DFT results

DFT-PBEsol gives Lu₂TeSeH₂ (#187) (1/1 superlattice) a formation energy of -1.26 eV/atom.
DFT-r2SCAN predicts that TaTiMo₂ (#65) has a formation energy of -0.07 eV/atom.